DFT results

With DFT-r2SCAN, we obtain for HfNb5 [Cmmm] (under 7.5 GPa) a cell parameter a of 4.699 angstrom, a lattice constant b of 13.82 angstrom, a c-axis lattice parameter of 3.300 angstrom, a density of 9.964 g/cm3, a mean nearest-neighbour distance of 2.787 angstrom and an average distance from the Hf site to its 8 nearest neighbors of 2.903 angstrom. Calculations on Y3GaN [Pm-3m] with DFT-r2SCAN yield a cell parameter a of 4.736 angstrom, a density of 5.477 g/cm3, a mean nearest-neighbour distance of 2.564 angstrom, a shortest Ga–neighbor distance in the first coordination shell of 3.349 angstrom and a maximum first-shell bond length around gallium of 3.349 angstrom. With DFT-r2SCAN, we obtain for MgHg6Se5Te2 [R3m] (ε_biax = -0.8% in the (0001) plane) a cell parameter a of 4.407 angstrom, a c-axis lattice parameter of 76.39 angstrom, a density of 7.282 g/cm3, a mean nearest-neighbour distance of 2.683 angstrom, a shortest Mg–neighbor distance in the first coordination shell of 2.565 angstrom and a maximum first-shell bond length around magnesium of 2.745 angstrom. With DFT-r2SCAN, we obtain for TaAg2Cu3 [P4mm] (at 16 GPa) a cell parameter a of 2.737 angstrom, a c-axis lattice parameter of 10.62 angstrom, a density of 12.27 g/cm3, a mean nearest-neighbour distance of 2.542 angstrom, a shortest Ag–neighbor distance in the first coordination shell of 2.611 angstrom and a maximum first-shell bond length around silver of 3.152 angstrom.